DFT results

1. HfZr2O6 (C2), -2% uniaxial strain along [001]: GGA-PBE unit-cell parameter a 10.85 Å, b lattice parameter 6.264 Å, cell length c 6.684 Å, crystallographic density Dx 3.342 g/cm^3, mean NN distance 1.959 Å, minimum distance from O to its nearest neighbors 1.958 Å
2. Eu2RuRhGe2 (Pmc2_1): PBE+U unit-cell parameter a 4.530 Å, b lattice parameter 7.159 Å, cell length c 7.587 Å
3. Gd2CuO4 (I4/mmm), -3% biaxial strain in the (001) plane: GGA-PBE unit-cell parameter a 3.795 Å, cell length c 12.17 Å, crystallographic density Dx 8.379 g/cm^3, mean NN distance 2.103 Å, minimum distance from Cu to its nearest neighbors 1.897 Å, longest Cu bond length in the first coordination shell 1.897 Å [experiment: unstrained Gd2CuO4 (tetragonal, I4/mmm): a = 3.89, c = 11.85 Å]
4. KScSn2O6 (Pmm2), +1.5% biaxial strain in the (010) plane: GGA-PBE unit-cell parameter a 3.502 Å, b lattice parameter 7.755 Å, cell length c 5.290 Å, crystallographic density Dx 4.825 g/cm^3, mean NN distance 2.107 Å, minimum distance from Sn to its nearest neighbors 1.995 Å